When SrGa₄Se₇ in Pmn2₁ is calculated with derived from AMSET without the carriers' screening of phonons (r2SCAN's bands fitted to HSE06's, with spin-orbit coupling), and from the phonons' Boltzmann equation (r2SCAN+rVV10), the dimensionless figure of merit at 900 K, optimized over hole concentration, with the phonon thermal conductivity scaled from 300 K is 0.455.

We ran derived from AMSET without the carriers' screening of phonons (r2SCAN's bands fitted to HSE06's, with spin-orbit coupling), and from the phonons' Boltzmann equation (r2SCAN+rVV10) on Ba₃SbBO₃ in P6₃/mmc and found that its dimensionless figure of merit at 900 K, optimized over hole concentration, with the phonon thermal conductivity scaled from 300 K is 0.369.